Computed values

| Compound | Space group | Functional | Result |
|---|---|---|---|
| LaPd$_4$In$_2$Sn | R-3m | r²SCAN | interband ε2 (3 eV) 9.0; interband ε2 (5 eV) 6.6 |
| TaNb14Au | P4/mmm | r²SCAN | mean interband ε2 from 800 to 2500 nm 48 |